Within r2SCAN+rVV10, the reaction Se-Se + HCl → Se-Cl + H-Se of one molecule with one Se-Se bond in GeSe2 (amorphous) (at one 2.34 Å bond picked for a low transition state and for a low product, with the attacked Se bonded to 1 Se and 1 Ge, and the leaving Se to 1 Se and 1 Ge at an angle of 101° to the bond, at the transition state) (remark: a learned potential made the glass; other bonds change too; the highest of 2 saddles; the attacked bond doesn't fully break) is found to have a QTAIM charge of the attacked Se center of 0.20 e, a q_Bader(leaving Se) of -0.42 e, an AIM charge on the chlorine atom from the reactant molecule of -0.42 e and a net Bader charge on the transferring H of 0.04 e.